DFT-r2SCAN run on GeSi64 (space group No. 215) finished: 4s orbital population per Ge atom (occupied states) = 1.6, band center ε_4s − E_F of occupied Ge states = -8.44 eV, 4p orbital population per Ge atom (occupied states) = 2.2, band center ε_4p − E_F of occupied Ge states = -7.43 eV, 3p orbital population per Si atom (occupied states) = 2.8, band center ε_3p − E_F of occupied Si states = -4.70 eV
DFT-r2SCAN run on Rb2Co3S4 (space group No. 72) finished: 4p orbital population per Rb atom (occupied states) = 6.0, DOS-weighted average of E − E_VBM over occupied Rb 4p states = -11.41 eV, 3d orbital population per Co atom (occupied states) = 7.5, DOS-weighted average of E − E_VBM over occupied Co 3d states = -2.42 eV, 3p orbital population per S atom (occupied states) = 5.0, DOS-weighted average of E − E_VBM over occupied S 3p states = -3.24 eV
r2SCAN+rVV10 run on C26H14Cl2N2O4 (space group P-1) finished: 2p orbital population per N atom (occupied states) = 3.0, DOS-weighted average of E − E_VBM over occupied N 2p states = -7.11 eV, 3p orbital population per Cl atom (occupied states) = 5.1, DOS-weighted average of E − E_VBM over occupied Cl 3p states = -3.73 eV
DFT-r2SCAN run on Gd5Tc2O12 (space group No. 12) finished: 2p orbital population per O atom (occupied states) = 4.9, DOS-weighted average of E − E_VBM over occupied O 2p states = -3.39 eV